Simulation summary

Compound  Case  Method  Mixing energy relative to isostructural HfZrSe4 and HfSnSe4 sheets [meV/atom]
Hf2Se8SnZr  nanosheet  DFT-PBEsol  13.28